Compound	Space group	Functional	Result
Zn$_{2}$InN$_{2}$F	I$\bar{4}$m2, #119	r2SCAN+rVV10	phonon-screened binding energy E$_{b}$ of the lowest-energy exciton 0.0098 eV; ground-state exciton radius with lattice screening 57.9 Å; relative reduction in the lowest exciton's binding energy due to phonon screening 72 %; upper phonon energy cutoff capturing nine-tenths of the lattice contribution to screening 88 meV
KGe$_{2}$H	P3m1, #156	DFT (r2SCAN)	phonon-screened binding energy E$_{b}$ of the lowest-energy exciton 0.0070 eV; ground-state exciton radius with lattice screening 86.4 Å; relative reduction in the lowest exciton's binding energy due to phonon screening 38 %; upper phonon energy cutoff capturing nine-tenths of the lattice contribution to screening 208 meV
kesterite copper cadmium germanium sulfide	-	DFT (r2SCAN)	phonon-screened binding energy E$_{b}$ of the lowest-energy exciton 0.0120 eV; ground-state exciton radius with lattice screening 53.3 Å; relative reduction in the lowest exciton's binding energy due to phonon screening 36 %; upper phonon energy cutoff capturing nine-tenths of the lattice contribution to screening 46 meV
KNa$_{5}$Te$_{3}$	I$\bar{4}$m2, #119	r2SCAN+rVV10	phonon-screened binding energy E$_{b}$ of the lowest-energy exciton 0.1138 eV; ground-state exciton radius with lattice screening 10.9 Å; upper phonon energy cutoff capturing nine-tenths of the lattice contribution to screening 23 meV; relative reduction in the lowest exciton's binding energy due to phonon screening 39 %; binding energy of the direct exciton normalized to the energy of the highest-lying polar phonon modes 4.96